* W2RhB2 (P4/mbm): DFT-r2SCAN average Bader volume per W atom 12.8 Å3, average Bader volume per Rh atom 14.1 Å3, average Bader volume per B atom 8.0 Å3
* C18H20N8O2Pt (P-1): r2SCAN+rVV10 per-atom electron population of the occupied Pt(5d) states 8.6, DOS-weighted average of E − E_VBM over occupied Pt 5d states -2.17 eV, per-atom electron population of the occupied C(2p) states 2.6, DOS-weighted average of E − E_VBM over occupied C 2p states -4.77 eV, per-atom electron population of the occupied O(2p) states 4.7, DOS-weighted average of E − E_VBM over occupied O 2p states -3.54 eV
* KCo(CO3)(PO4) (P-1): r2SCAN+U average Bader volume per K atom 20.4 Å3, average Bader volume per Co atom 6.8 Å3, average Bader volume per C atom 3.1 Å3, average Bader volume per P atom 2.8 Å3, average Bader volume per O atom 14.3 Å3
* YRh4Al3 (R-3m): DFT-r2SCAN calculated energy band gap 0.00 eV
* NaScCr2O8·2H2O (C2/c): DFT-r2SCAN electron band mass 4.60 m₀
* NaBaMnCl6 (C2): r2SCAN+U+rVV10 heat of formation -1.94 eV/atom
* AgHf4N2 (Cmcm): DFT-r2SCAN ρλ figure of merit along the worst transport axis 32.9 ×10⁻¹⁶ Ω m²
* MgCsPO4 (Pnma): DFT-r2SCAN main component V_zz of the EFG tensor at Cs 2.46 ×10²¹ V/m², EFG asymmetry parameter η at the Cs site 0.26, magnitude of the Cs quadrupole coupling constant 0.204 MHz, frequency of the uppermost Cs NQR line 0.044 MHz, main component V_zz of the EFG tensor at Mg -0.41 ×10²¹ V/m², EFG asymmetry parameter η at the Mg site 0.63
* Ti2PdS4 (C2/m): DFT-r2SCAN ε″ (interband, 3 eV) 9.3, ε″ (interband, 5 eV) 7.1
* ordered ZnIn0.5Ga0.5 (Cmcm): DFT-r2SCAN colour parameter L* 94, CIE a* 0.00, b* coordinate in CIELAB colour space -1, C* 1
* IrLaCaO6 (P-31c): DFT-r2SCAN average Bader volume per Ca atom 11.7 Å3, average Bader volume per La atom 19.6 Å3, average Bader volume per Ir atom 10.1 Å3, average Bader volume per O atom 15.0 Å3
* ZrPd3In2 (P4/mmm): DFT-r2SCAN magnitude of the In quadrupole coupling constant 170 MHz, frequency of the uppermost In NQR line 28.4 MHz
* C20H22Cl2N2O6PdS2 (P-1): r2SCAN+rVV10 E(VB) − E(VB−1) 0.24 eV
* NpCe2O6 (P-3m1): DFT-HSE06 calculated min. direct gap 1.97 eV
* ordered LaZn2Ga1.5Al0.5 (P-4m2): DFT-r2SCAN mean ε2 over 800–2500 nm (interband only, no Drude term) 28
* ordered CuGa0.5Al0.5Te2 (I-42m): r2SCAN+rVV10 pressure derivative of the band gap 40.7 meV/GPa, calculated band-gap deformation potential dE_g/d ln V -2.39 eV, calculated a_V (lowest direct gap) -3.54 eV, bulk modulus B 58.7 GPa
* RuNiKBr6 (P312): DFT-HSE06 calculated energy band gap 1.94 eV
* Ga2ZnMg9 (P4/mmm): DFT-r2SCAN number of interstitial electrons per formula unit 0.72
* La3Te2S2 (C2/m): r2SCAN+rVV10 shortest La–S distance 2.83 angstrom, shortest La–Te distance 3.24 angstrom
* Tl2Cu3FeTe4 (C222): DFT-HSE06 calculated min. direct gap 0.81 eV
* BaLaCuTe3 (Cmcm): r2SCAN+rVV10 elastic stiffness C11 77.3 GPa, elastic stiffness C12 28.9 GPa, elastic stiffness C13 16.4 GPa, elastic stiffness C22 49.6 GPa, elastic stiffness C23 26.0 GPa, elastic stiffness C33 72.6 GPa
* MgV2O10P2 (C2/m): r2SCAN+U elastic stiffness C46 3.6 GPa
* CuPd6Sb2 (C2/m): DFT-r2SCAN ε″ (interband, 3 eV) 9.8, ε″ (interband, 5 eV) 6.6
* Tl4FeF6 (P4/mnc): r2SCAN+U average Bader volume per Tl atom 29.0 Å3, average Bader volume per Fe atom 9.2 Å3, average Bader volume per F atom 15.4 Å3
* Al7AuCa2 (P-4m2): DFT-r2SCAN ρλ figure of merit along the worst transport axis 118 ×10⁻¹⁶ Ω m²
* BaAlBO3F2 (P-62c): DFT-r2SCAN hole effective mass m_h* in the (001) plane 3.9 m₀, hole effective mass along the c axis 28 m₀
* CuSi (Pnma): DFT-r2SCAN ρλ figure of merit along the worst transport axis 62.5 ×10⁻¹⁶ Ω m²
* Hf2Pd2Au2InAl (P-4m2): DFT-r2SCAN elastic stiffness C11 214 GPa, elastic stiffness C12 106 GPa, elastic stiffness C13 150 GPa, elastic stiffness C33 171 GPa, elastic stiffness C44 55.5 GPa, elastic stiffness C66 10.2 GPa
* Zr4Si3Sb5 (P-4m2): DFT-r2SCAN N(E_F) including spin-orbit coupling 0.30 per eV per atom
* Pd2Sc2La (I4/mmm): DFT-r2SCAN per-atom electron population of the occupied La(5d) states 2.1, normalized first moment of the occupied La 5d projected density of states about E_F -1.77 eV, per-atom electron population of the occupied La(4f) states 0.1, normalized first moment of the occupied La 4f projected density of states about E_F -1.72 eV, per-atom electron population of the occupied Sc(3d) states 1.7, normalized first moment of the occupied Sc 3d projected density of states about E_F -1.89 eV
* MoScAc2O6 (P2_1/c): r2SCAN+U heat of formation -3.43 eV/atom
* CaSbO2Br (P2_1/m): DFT-HSE06 calculated min. direct gap 4.74 eV, calculated band-gap energy (incl. SOC) 4.16 eV, calculated lowest direct bandgap including spin-orbit interaction 4.70 eV